RPBE run on (001)-oriented BiNiFeSbS2 surface [P2_1, no. 4] finished: H adsorption energy (RPBE) = 0.19 eV
RPBE run on NiPt2 [P-3m1], (0001) surface, slab: large finished: H adsorption energy (RPBE) = -0.01 eV, S adsorption energy (RPBE) = -0.54 eV, RPBE adsorption energy difference E_ads(H) − E_ads(S) = 0.53 eV
RPBE run on (112)-oriented MgPt5Si surface [P4/mmm, no. 123], slab: large finished: H adsorption energy (RPBE) = -0.52 eV
RPBE run on (0001)-oriented MnPt4 surface [R-3m, no. 166] finished: H adsorption energy (RPBE) = -0.29 eV
RPBE run on (103)-oriented LaNi2Ge2 surface [I4/mmm, no. 139] finished: H adsorption energy (RPBE) = 0.00 eV, S adsorption energy (RPBE) = -1.53 eV, RPBE adsorption energy difference E_ads(H) − E_ads(S) = 1.53 eV
RPBE run on (001)-oriented HfPd2Zn2 surface [I4/mmm, no. 139] finished: H adsorption energy (RPBE) = 0.14 eV, E_ads of CO (RPBE) = -0.37 eV, ΔE_H* − ΔE_CO* from RPBE = 0.51 eV
RPBE run on Pd6Ge2Te [P-62m, no. 189] (remark: −0.33 eV on another face) finished: H adsorption energy (RPBE) = 0.00 eV
RPBE run on (101)-oriented Co3Zn2 surface [P4_12_12, no. 92] finished: H adsorption energy (RPBE) = -0.35 eV, N adsorption energy (RPBE) = 0.03 eV, RPBE adsorption energy difference E_ads(H) − E_ads(N) = -0.38 eV
RPBE run on (111)-oriented RhPt3Sb4 surface [P2/m, no. 10], slab: large finished: H adsorption energy (RPBE) = 0.33 eV, S adsorption energy (RPBE) = -0.10 eV, RPBE adsorption energy difference E_ads(H) − E_ads(S) = 0.43 eV
RPBE run on KHf5Se8 [C2/m], (20-1) surface, slab: large finished: H adsorption energy (RPBE) = 0.03 eV, S adsorption energy (RPBE) = -1.08 eV, RPBE adsorption energy difference E_ads(H) − E_ads(S) = 1.11 eV
RPBE run on RhBe2Al [Fm-3m, no. 225] finished: H adsorption energy (RPBE) = -0.23 eV
RPBE run on RhCu12Ga3 [Pmm2, no. 25] finished: H adsorption energy (RPBE) = -0.28 eV, E_ads of CH3 (RPBE) = 1.06 eV, ΔE_H* − ΔE_CH3* from RPBE = -1.34 eV
RPBE run on Mg3Rh2Cu2CdSb4 [Pm], (100) surface finished: H adsorption energy (RPBE) = 0.00 eV
RPBE run on (100)-oriented FeCoSi2 surface [P2_1, no. 4], slab: large finished: H adsorption energy (RPBE) = -0.15 eV, Cl adsorption energy (RPBE) = -0.66 eV, RPBE adsorption energy difference E_ads(H) − E_ads(Cl) = 0.51 eV
RPBE run on (100)-oriented Sr2LaTaO6 surface [P2_1/c, no. 14] finished: H adsorption energy (RPBE) = 0.92 eV
RPBE run on (10-10)-oriented MnNi5Ge3 surface [P6_3/mcm, no. 193], slab: large finished: H adsorption energy (RPBE) = -0.33 eV, S adsorption energy (RPBE) = -0.99 eV, RPBE adsorption energy difference E_ads(H) − E_ads(S) = 0.66 eV
RPBE run on CaRu2B2 [Fddd], (111) surface, slab: large finished: H adsorption energy (RPBE) = -0.73 eV, N adsorption energy (RPBE) = -0.64 eV, RPBE adsorption energy difference E_ads(H) − E_ads(N) = -0.09 eV
RPBE run on Co3Ru3In2Al4 [P4/mmm], (001) surface finished: H adsorption energy (RPBE) = -0.44 eV
RPBE run on (110)-oriented Ga4BiAs3 surface [P-43m, no. 215] (remark: relaxed again to a volume 9% larger than its try's) finished: H adsorption energy (RPBE) = 0.55 eV
RPBE run on (0001)-oriented Ni6As5Te3 surface [P-3m1, no. 164] finished: H adsorption energy (RPBE) = 0.34 eV
RPBE run on (011)-oriented orthorhombic palladium monogermanide surface finished: H adsorption energy (RPBE) = 0.03 eV
RPBE run on wurtzite indium antimonide (remark: relaxed again to a volume 9% larger than its try's) finished: H adsorption energy (RPBE) = 0.88 eV
RPBE run on NiCu2Au5 [Pbam], (201) surface finished: H adsorption energy (RPBE) = -0.14 eV, S adsorption energy (RPBE) = -0.96 eV, RPBE adsorption energy difference E_ads(H) − E_ads(S) = 0.82 eV
RPBE run on (010)-oriented VMnSn2Sb2 surface [F222, no. 22] finished: H adsorption energy (RPBE) = -0.13 eV